First-principles data

## wurtzite AlN (space group P63mc), B on Al's site next to a vacancy of Al, charge -1, spin 1, about C1 symmetry, nucleus: Al with 4 N at 1.87 to 1.93 Å, 3.02 Å from the atom with the most spin
PBEsol on HSE06 geometries results
remark: the isotropic part lacks core polarization
isotropic component of the aluminum-27 hyperfine interaction: -10.3 MHz
²⁷Al anisotropic hyperfine constant b (A∥ = a + 2b): 0.40 MHz

## α-Al<sub>2</sub>O<sub>3</sub> (space group R-3c), complex formed by substitutional Ca on the Al site and substitutional F on the O site, charge +2, spin 1, about C1 symmetry, nucleus: Al with 6 O at 1.80 to 2.13 Å, 6.47 Å from the atom with the most spin
HSE results
remark: the isotropic part lacks core polarization
isotropic component of the aluminum-27 hyperfine interaction: -12.4 MHz
²⁷Al anisotropic hyperfine constant b (A∥ = a + 2b): 0.30 MHz